DFT results

Calculations on an unsupported 5-cation-layer HfO₂ (110) slab cleaved from the cubic Fm-3m phase (clean surface, symmetry-constrained) with r²SCAN+rVV10 (remark: not checked against measurements; keeps its phase only while its symmetry is held) yield a surface formation energy (mean of both faces) of 2.0 J m⁻², a relative energy ΔE referenced to monoclinic P21/c bulk of 1095.1 meV per cation, a ΔE above the lowest-energy configuration found for the same film of 109 meV per cation and an absolute electrostatic potential energy difference between the vacuum regions on either side of the slab of 0.00 eV.
With r²SCAN+rVV10, we obtain for a (11-20) slab in vacuum with 10 cation layers cleaved from bulk wurtzite AlN (space group P6_3mc) (under +2% biaxial strain, clean surfaces) (remark: not checked against measurements) a surface formation energy (mean of both faces, relative to the equally strained crystal) of 2.6 J m⁻², an energy relative to the bulk wurtzite (P63mc) phase without strain of 471.3 meV per cation, an energy of the equally strained crystal that it was cut from relative to the bulk wurtzite (P63mc) phase without strain of 22.2 meV per cation and an absolute electrostatic potential energy difference between the vacuum regions on either side of the slab of 0.00 eV.
With r²SCAN on r²SCAN+rVV10 geometries, we obtain for a free-standing (101) film of 5 cation layers cut from tetragonal (P42/nmc) ZrO2 (indexed on a 3.6 × 3.6 × 5.2 Å cell, with 6 H2O taken up on each face per 45 Å² cell) (remark: the same calculation in r2SCAN+rVV10 missed its lab check) a surface formation energy (mean of both faces, relative to the crystal and free H2O at 0 K) of -0.8 J m⁻² and a binding energy per adsorbed H₂O relative to the pristine film (negative for favorable binding) of -0.973 eV.
With rev-vdW-DF2, we obtain for the (103) surface of ZrAl3 [I4/mmm] (outer planes as cut: Zr/Al/Zr/Al at depths of 0.0/0.5/0.9/1.3 Å, axes: 4.0 × 4.0 × 17.3 Å) (remark: not checked against measurements) a surface formation energy (at mid-range chemical potentials) of 2.4 J m⁻², a surface formation energy (Al-poor limit) of 2.2 J m⁻² and a surface formation energy (Al-rich limit) of 2.6 J m⁻².
With r²SCAN on r²SCAN+rVV10 geometries, we obtain for a substrate-free Hf₀.₅Zr₀.₅O₂ film 5 cation layers thick, cut parallel to the (111) plane of the monoclinic P21/c crystal (alternating Hf/Zr layers, coverage of 1 H₂O per 49 Å² surface cell on each side) (remark: the same calculation in r2SCAN+rVV10 missed its lab check) a surface formation energy (mean of both faces, relative to the crystal and free H2O at 0 K) of 0.9 J m⁻² and a binding energy per adsorbed H₂O relative to the pristine film (negative for favorable binding) of -1.669 eV.
Calculations on the (100) surface of Ir [Fm-3m] (unreconstructed) with LDA on rescaled PBEsol geometries (remark: not checked against measurements) yield a surface formation energy of 3.5 J m⁻².
With PBEsol on r²SCAN+rVV10 geometries, we obtain for a free-standing α-Al₂O₃(10-10) slab (corundum, R-3c) with 12 cation layers (6 adsorbed HF per face per 62 Å² surface unit cell, indices based on a 4.8 × 4.8 × 13.0 Å unit cell) (remark: not checked against measurements) a surface formation energy (mean of both faces, relative to the crystal and free HF at 0 K) of -1.0 J m⁻², a relative energy (bulk R-3c corundum plus free HF at 0 K taken as zero) of -162.9 meV per cation and a binding energy per adsorbed HF relative to the pristine film (negative for favorable binding) of -2.122 eV.
Calculations on the (10-10) surface of TaSi2 [P6422] (outer planes as cut: Si2/Ta/Si2/Si at depths of 0.0/0.7/1.3/2.0 Å) with r²SCAN+rVV10//rev-vdW-DF2 (remark: not checked against measurements) yield a surface formation energy (at mid-range chemical potentials) of 2.6 J m⁻².
With one-shot HSE06 on r²SCAN+rVV10 orbitals and geometries, we obtain for an isolated slab of 2 cation layers cleaved from bulk brookite TiO₂ parallel to (210) (Miller indices referred to a 9.2 × 5.4 × 5.1 Å cell, clean surface) (remark: not checked against measurements) a surface formation energy (mean of both faces) of 0.7 J m⁻².
With RPBE on rescaled PBEsol geometries, we obtain for the (3 -1 1) free surface of RuAl [Pm-3m] (unreconstructed, vicinal to Al-ended (100), third lowest-energy edge termination in PBEsol at midway chemical potentials, whose least coordinated atom is Al with 7 neighbours, with 1 fewer Al atom per period than the crystal and its terraces would have) (remark: not checked against measurements) a surface formation energy (chemical potentials midway between the pure elements' limits) of 2.1 J m⁻².
With LDA on r²SCAN+rVV10 geometries, we obtain for a free-standing (101) film of 6 cation layers cut from rutile (P42/mnm) SnO2 (at +2% biaxial strain, bare) (remark: not checked against measurements) a surface formation energy (mean of both faces, relative to the equally strained crystal) of 1.8 J m⁻², an energy relative to the bulk rutile (P42/mnm) phase without strain of 578.6 meV per cation, an energy of the equally strained crystal that it was cut from relative to the bulk rutile (P42/mnm) phase without strain of 39.0 meV per cation and an absolute electrostatic potential energy difference between the vacuum regions on either side of the slab of 0.00 eV.
Calculations on a (111) slab of ScSi [Cmcm] (outer planes as cut: Si/Sc/Sc/Si at depths of 0.0/0.1/0.7/0.9 Å, axes: 4.0 × 9.9 × 3.7 Å) with rev-vdW-DF2 (remark: not checked against measurements) yield a surface formation energy of 1.4 J m⁻².